Computed values

Compound, Symmetry, Case, experiment, Theory, Remark, Result
monoclinic ordered GaAs₀.₂Sb₀.₈, Cm, "(0 1 0) face, d_slab = 6.4 Å", -, r2SCAN+rVV10, -, work function φ 4.8 eV
Ga2S2Te, I41md, "neutral Li interstitial, 30-atom cell, from the pure elements", -, vdW-DF-cx, doubtful: it includes the strain energy of another functional's geometry, defect formation energy -0.4 eV
Pt4GeSi, C2/m, "(100) surface, 13.3 Å film", -, DFT (PBE), -, work function φ 4.8 eV
trigonal Cu₂HfP₂, P3̄m1, -, -, DFT (PBE), -, density of states within about 0.4 eV of the Fermi energy 0.140 states/eV per atom
beta-Si₃N₄, P6₃/m, "(0001) face, d_slab = 4.4 Å", "Si3N4 (phase not stated): mean surface energy 1.8 J/m² (powder, clean, not oxidised)", PW91, doubtful: it includes the strain energy of another functional's geometry, specific surface energy 2.8 J/m²
orthorhombic ordered Sn₀.₅Ge₀.₅O₂, Pmn2₁, "neutral vacancy on the O sublattice (next to 3 Sn), relative to the pure elements, supercell of 24 atoms", -, MACE-MPA-0 (machine-learned potential), -, defect formation energy 4.1 eV
tetragonal Li₂CdGeSe₄, I4̄2m, "Zn substitutional on Cd, sublattice concentration 1/5", -, DFT (PBE), -, ΔE_sub 0.0 eV
zinc-blende GaN, -, -, -, DFT (PBE), -, largest normal-mode wavenumber at the simulation cell's Brillouin-zone center 645.8 cm⁻¹
sphalerite-type CdSe, -, "(1 1 0) face, d_slab = 8.7 Å", "CdSe (wurtzite, P63mc): electron affinity 4.95 eV (300 K)", PBE+D4, -, electron affinity (EA) 4.3 eV
orthorhombic Fe₂Co, Fmmm, "(1 0 0) face, d_slab = 7.1 Å", -, DFT (PBE), -, net magnetic moment μ 2.4 μ_B/atom
Al, Fm-3m, "(111) surface, 11.7 Å film", "Al (fcc, Fm-3m): mean surface energy 1.1 J/m²", MEAM (force field), -, specific surface energy 0.6 J/m²
orthorhombic ordered Ta₀.₅Nb₀.₅N, Imm2, -, -, DFT-LDA, -, formation energy per atom -1.5 eV atom⁻¹
trigonal InBP₂, P3m1, "(112̄0) face, d_slab = 7.3 Å", -, PBE+D3(BJ), doubtful: it includes the strain energy of another functional's geometry, specific surface energy 0.3 J/m²
cubic MnSe₂, Pa3̄, "(0 0 1) face, d_slab = 11.6 Å", -, DFT (PBEsol), not the ground state, computed band-gap energy 0.0 eV
chalcopyrite MgSiN₂, -, "neutral vacancy on the N sublattice, supercell of 32 atoms", -, r2SCAN meta-GGA, -, net μ_spin per cell 1 μB; maximum site-projected spin moment 0.135 μB
monoclinic ordered Ge₀.₇₅Si₀.₂₅, P2/m, "P substitutional on Ge (next to 3 Ge and 1 Si), sublattice concentration 1/24", -, r2SCAN meta-GGA, -, ΔE_sub 0.5 eV